DFT results

Compound; Symmetry; Case; Theory; Remark; Result
reaction of adsorbed ZrBr4 with adsorbed AlI2 to adsorbed AlBrI2 and adsorbed ZrBr3 on Al-terminated D0₂₃-ZrAl3(110); -; -; rev-vdW-DF2; "this method missed its lab check; further bonds break past the saddle"; activation energy relative to the separately adsorbed reactants 0.71 eV
hydroxylated monoclinic HfO2(-111), with 2.3 terminal OH and 2.3 bridging OH per nm²; -; band of the O-H stretch of hydrogen-bonded OH bonded to Ga and Hf (one mode per cell) at the reacting site after the step O-H* + GaEt3 → O-GaEt2* + C2H6, 1.3 nm² cell; rev-vdW-DF2; the product may have lower forms; mean internuclear distance r of the bonds taking part in the stretch 0.977 Å
amorphous In-Ga mixed oxide with a molar In-to-Ga ratio of 3:1; -; "In atom (with a share of the trapped electrons; neighbours O at 2.10, 2.16, 2.17, 2.23 and 2.36 Å; nearest metal In at 3.21 Å; 2.29 Å from the defect) at an O vacancy (charge 0; the missing O was bonded to 4 In; nearest metals In at 1.7 Å, In at 2.3 Å, In at 2.6 Å, In at 2.7 Å and Ga at 2.9 Å)"; HSE06 on r²SCAN geometries; "such values missed their lab check, which had only other elements; a learned potential made the glass; it may ionize in a larger cell"; "quadrupole coupling constant C_Q of ¹¹⁵In -237 MHz; electric field gradient asymmetry parameter 0.72"
a-SiO2 with 4.1 surface OH sites per nm²; -; "gain peak (mostly the Si-O stretch of O bonded to Hf and Si; the lower in wavenumber of 2 such) in the infrared difference spectrum (after less before, reacting groups only, field normal to the surface, 20 cm-1 line width) of the step (O)2HfCl2* + H2O → (O)2HfCl(OH)* + HCl (earlier: HfCl4 binds at O-H and loses Cl as HCl, then the grafted group loses Cl as HCl to another O-H), 1.5 nm² cell"; r²SCAN+rVV10; "not checked against measurements; one small patch, and a learned potential made the glass; the product may have lower forms"; per-cell gain in infrared absorption intensity, given as that of one equally tall line 9.8 km/mol
amorphous ZrF4; -; ligand transfer F* + SiHCl(CH3)2 → Cl* + SiHF(CH3)2, which hands Cl to a top Zr atom (originally bonded to 6 F), 1.39 nm² cell; RPBE//r²SCAN+rVV10; "r2SCAN+rVV10 missed its lab check on barriers; one site of one small amorphous model"; "activation energy Ea, referenced to the adsorbed state 0.50 eV; transition state energy with respect to the separated reactants 0.93 eV; reverse barrier height referenced to the adsorbed products 0.65 eV; overall energy barrier, desorption included (largest energy rise from any state to any later state) 0.93 eV"
InN (space group P63mc) doped with 2.0×10²¹ cm⁻³ C (6.25% of the In sublattice); -; periodic array of neutral dopants, at the undoped r2SCAN lattice, site symmetry m, no spin-orbit coupling; LAK on r²SCAN geometries; "not checked against measurements; the host is distorted throughout the cell"; electron Fermi energy (EF − Ec) with the donors replaced by host atoms and their electrons compensated by jellium 2.031 eV
aluminum nitride AlN; -; pair made of Ca at the Al position and a N vacancy, net spin 0 μB at charge +2 and 1 μB at charge +1; DD-r²SCAN; such values missed their lab check; "PL band width W(0 K) for electron capture by the +2 state 0.57 eV; emission FWHM at 0 K for hole capture in charge state +1 0.54 eV"
cubic BAs; -; Zn at the B position, in its lowest form at each charge; HSE06 hybrid DFT; not checked against measurements; "V_rel (q = -1, EF = VBM) 14.5 Å^3; relaxation volume of the defect with charge -1, electron chemical potential at the CBM 15.6 Å^3; slope of defect formation energy vs. (001) biaxial tensile strain, charge state -1, Fermi level at VBM -201 meV/%; formation energy strain slope, uniaxial tension ∥ [110], q = -1, EF − E_VBM = 0 -99 meV/%"
pristine ruthenium (0001) substrate; -; C atom (bonded to 3 H and C, and to Ru of the surface) of intact adsorbed Ru(acac)3, coverage 0.63 per nm²; r²SCAN ΔSCF on r²SCAN+rVV10 geometries; "not checked against measurements; partly dissociated, with a bond stretched by over 18%"; "work-function-corrected C 1s binding energy shift vs. C with 4 bonded H neighbours in CH4 vapour (Φ of the adsorbate-free surface added) -0.87 eV; initial-state C 1s binding energy shift (vs. C bound to 4 H in gaseous CH4, work function of the adsorbate-free surface added) 2.78 eV; final-state (FS) term of the C 1s CLS (ref. C bound to 4 H in CH4 gas, adsorbate-free surface WF added) -3.65 eV"
ordered Mg0.75Cd0.25Te; P-43m, No. 215; Ir at the Cd position, an ordered alloy; r²SCAN+rVV10; the spin is unsure; "Ir site-projected magnetic moment inside the PAW augmentation sphere, defect charge 0 1.69 μB; Ir site-projected magnetic moment inside the PAW augmentation sphere, defect charge -1 1.23 μB"
near-interface C_Si defect in SiO2/4H-SiC(1-100); -; 1.3 Å into the 4H-SiC from interface 2, at a site bonded to 3 C + 1 O; HSE06 hybrid DFT; "one site in one model; this method missed its lab check"; C-13 Fermi contact hyperfine constant A_iso of the most spin-polarized atom, charge state +1 79.7 MHz
θ-Al2O3; C2/m, No. 12; pair made of Hf at the Al position and Mg at the Al position, charge +1, spin 1/2, on the Al site with 6 O at a mean 1.93 Å and the Al site with 6 O at a mean 1.93 Å, about C1 symmetry, nucleus: O with 2 Al at 1.73 Å and 1 Mg at 1.97 Å, 2.9 Å from the atom with the most spin; HSE06 hybrid DFT; HSE06, which gave the structure, may spread the hole too far; "Fermi contact hyperfine coupling a_iso of ¹⁷O -3.35 MHz; ¹⁷O anisotropic hfi parameter (A∥ − a)/2 -4.31 MHz; e²qQ/h for ¹⁷O 3.29 MHz; asymmetry parameter η 0.26; spin-up minus spin-down electron count in the atom's Voronoi cell 0.023 electrons; PAW-sphere s spin population of the atom 0.001 electrons"
short-circuited TiN(111)/Al0.67Sc0.33N(0001)/TiN(111) capacitor with a wurtzite film and Ti-terminated electrodes; -; 8 cation planes thick, ordered alloy with zigzag chains of the rarer cation, rock-salt TiN strained to fit the film, single domain, with Mg in place of all the outermost cations at its top interface, polarized toward the top interface; LDA on r²SCAN+rVV10 geometries; "the same calculation in HSE06 missed its lab check; the electrode is strained by up to 5.6%; an interface reacted"; "electron Schottky barrier height with polarization pointing away from the interface 0.35 eV; φBn at the interface where P points from the film into the electrode 0.85 eV; hole barrier height for polarization directed away from the interface 2.36 eV; Φp (P pointing toward the interface) 1.86 eV"
Cl-terminated Si(100)-(2×1) (one Cl per dimer atom); -; "C atom (in CH4Al; bonded to 3 H and Al) of reacted AlHMe2 (split into CH4AlCl (with Cl from the slab, on Cl) and CH3 (on Si)), coverage 0.85 per nm²"; HSE06 ΔSCF on r²SCAN+rVV10 geometries; "its lab check passed, but had no case like this; other products may be lower"; C 1s core ionization energy (relative to the vacuum level of the surface with no adsorbate, calibrated using one experimental peak) 288.46 eV
Si2N2O; Cmc21; C on N's site next to a vacancy of O, in its lowest form at each charge; r2SCAN meta-GGA; not checked against measurements; "V_rel (q = -1, EF = VBM) -0.4 Å^3; relaxation volume of the defect with charge -1, electron chemical potential at the CBM -11.1 Å^3; slope of defect formation energy vs. (001) biaxial tensile strain, charge state -1, Fermi level at VBM 104 meV/%; formation energy strain slope, uniaxial tension ∥ [100], q = -1, EF − E_VBM = 0 123 meV/%"
Mo; Im-3m; solute Zn on the (110) surface, unreconstructed, with the step along [1-11], on the vicinal (5 4 -1) surface with terraces 11.5 Å wide, one Zn per 8.1 Å of step, relative to Zn in place of a top-layer Mo atom in the terrace's middle; GGA-PBEsol; not checked against measurements; "E_site (solute replacing Mo at the step edge) -0.27 eV; site energy E_site of an impurity substituting for an outermost-layer Mo atom at the bottom of the step 0.72 eV; site energy as a step-attached adatom (extra Mo atom referenced to the bulk) -0.20 eV; terrace adatom site energy E_site (bulk reference for the extra host Mo atom) 0.45 eV"